Simulation summary

With DFT (r2SCAN), we obtain for Ga2 O7 Si2 (C2/m, no. 12) a mass density of 4.47 g/cm³, a decomposition energy (negative if stable) of 60 meV atom⁻¹ and a crystal binding energy relative to isolated atoms of 5.71 eV per atom.

Calculations on CaTi5O11 (calcium titanium oxide) (Pnma, no. 62) with DFT (r2SCAN) yield a mass density of 3.75 g/cm³, a decomposition energy (negative if stable) of 1 meV atom⁻¹ and a crystal binding energy relative to isolated atoms of 6.70 eV per atom.